First-principles data

According to DFT-r2SCAN, a (110) slab of tetragonal CuAgScY [P4mm] (film thickness 11.9 Å) has a workfunction of 3.39 eV. At the DFT-PBEsol level, a (110) slab of tetragonal Zn3Cu2Nb [P4/mmm] (film thickness 8.0 Å) shows a workfunction of 4.43 eV.